[r²SCAN + spin-orbit coupling + Boltzmann transport] D022 TaPd₃ (remark: the same calculation in r2SCAN missed its lab check): a-axis electron mean free path at 295 K, ρλ/ρph = 15.1 nm, phonon-limited electron mean free path at 295 K along the c axis, calculated as ρλ divided by the phonon-limited resistivity = 14.0 nm, λe along a (current-weighted, T = 295 K) = 15.8 nm, current-weighted electron mean free path along the c axis at 295 K = 15.6 nm
[PBE0-D3(BJ)//ωB97X-D3(BJ)] gas-phase dissociative electron attachment e⁻ + Htriaz → (CH3)2CHNN⁻ (as loosely held pieces) + NHiPr, parent molecule: 1,3-diisopropyltriazene (remark: not checked against measurements): 0 K thermochemical limit for the reaction = 1.54 eV
[transition-state theory on RPBE//r²SCAN+rVV10] α-cristobalite SiO₂(101), θ(F) = 4.9 nm⁻², ligand transfer F* + BBr3 → Br* + BFBr2, which hands Br to a top Si atom (originally bonded to 3 O and 1 F), cell area 1.63 nm² (remark: r2SCAN+rVV10 missed its lab check on barriers): log10 of the reaction rate per free site (s⁻¹) from the gas at 1 Torr and 150 °C = -21.9, log10 of the reaction rate per free site (s⁻¹) from the gas at 1 Torr and 250 °C = -17.7, log10 of the reaction rate per free site (s⁻¹) from the gas at 1 Torr and 350 °C = -14.7
[HSE06 on r²SCAN geometries] a-InGaO (In:Ga = 1:2), O atom (bonded to 1 In and 2 Ga; 2.34 Å from the defect) at interstitial H (charge -1; as H on metal; nearest metals In at 1.8 Å, Ga at 1.9 Å, Ga at 3.2 Å, In at 3.3 Å and Ga at 3.7 Å) (remark: such values missed their lab check; a learned potential made the glass; usually not the lowest form at this charge; the sign means little, as η is near 1): nuclear quadrupole coupling constant C_Q of ¹⁷O = 5.03 MHz
[ωB97M-V//ωB97X-D3(BJ)] gaseous Ga(vinyl)3, name: trivinylgallium: energy of the relaxed cation relative to the cation at the neutral geometry = -0.93 eV
[rev-vdW-DF2] CH adsorbed on Ni/Si-terminated NiSi(010) (axes b < a < c) (remark: this method missed its lab check): E_form using CH₄ gas and H₂ gas as references = 0.88 eV
[HSE06 ΔSCF on r²SCAN+rVV10 geometries] Y₂O₃(111) (bixbyite, fluorinated, F coverage 9.3 nm⁻²), surface F atom (bonded to 3 Y; 0.3 Å below the surface's top heavy atom; one of 15 alike) (remark: its lab check passed, but had no case like this; one of several forms of this termination): F 1s photoelectron peak position on a vacuum-referenced binding-energy scale calibrated with one experimental line = 689.58 eV
[ωB97X-D3(BJ)] gaseous MoO2Cl(NEt2)⁻, doublet, anion of: chloro(diethylamido)dioxomolybdenum: angle between the Mo–N and Mo–O bonds = 108 °, angle O-Mo-O = 116 °
[HSE06 on r²SCAN geometries] a-InGaZnO₄ (low density, 5.53 g/cc), O atom (bonded to 2 In and 2 Zn at 1.94 to 2.32 Å), defect-free, melt-quenched sample 4 (remark: such values missed their lab check; a learned potential made the glass; the sign means little, as η is near 1): nuclear quadrupole coupling constant C_Q of ¹⁷O = 1.08 MHz
[HSE06 on r²SCAN geometries] a-InZnO (In:Zn = 1:2), O atom (bonded to 3 In and 2 Zn; 3.43 Å from the defect) at an O vacancy (charge 0; the missing O was bonded to 2 In and 2 Zn; nearest metals In at 1.5 Å, Zn at 1.9 Å, In at 2.6 Å, Zn at 3.0 Å and Zn at 3.0 Å) (remark: such values missed their lab check; a learned potential made the glass): nuclear quadrupole coupling constant C_Q of ¹⁷O = -1.53 MHz
[a collision-limit estimate on r²SCAN-D4//PBE0-D3(BJ)] gas-phase reaction Si5H12 → Si(SiH3)3 + SiH3 (remark: not checked against measurements): log10 of an upper bound on the high-pressure rate constant in s⁻¹ at 200 °C = -12.1, log10 of an upper bound on the high-pressure rate constant in s⁻¹ at 300 °C = -6.6, log10 of an upper bound on the high-pressure rate constant in s⁻¹ at 400 °C = -2.8
[ωB97M-V//ωB97X-D3(BJ)] the gas-phase reaction SiCl3(CH2CH2CH3) + Si(NH2)4 → SiCl2(NH2)(CH2CH2CH3) + SiCl(NH2)3, second reactant: a molecular model of an amino group; surface modeled: silicon nitride (remark: not checked against measurements): enthalpy change of the reaction at 298 K = -15.0 kJ/mol, ΔG_rxn (100 °C, 1 bar) = -26.3 kJ/mol, ΔG_rxn (200 °C, 1 bar) = -29.3 kJ/mol, ΔG_rxn (300 °C, 1 bar) = -32.3 kJ/mol, ΔG_rxn (400 °C, 1 bar) = -35.4 kJ/mol